Computed values

Be$_{2}$SiC$_{2}$ (No. 137), Li$_\text{Be}$ defect
functional: the study of a defect (r2SCAN, against HSE06's band edges)
defect formation energy (DFE) with E$_{F}$ at the center of the band gap, under defect-favoring growth conditions: 1.16 eV